{"formula": "Ta3Ru2Rh2Co5", "sg": "Pmm2", "case": "+1.5% isotropic strain within the (001) plane", "xc": "DFT-PBE", "density of states within about 0.4 eV of the Fermi level [states/eV per atom]": 1.049, "energy relative to the unstrained cell [meV/atom]": 5.916, "mean in-plane stress, positive in tension [GPa]": 4.724}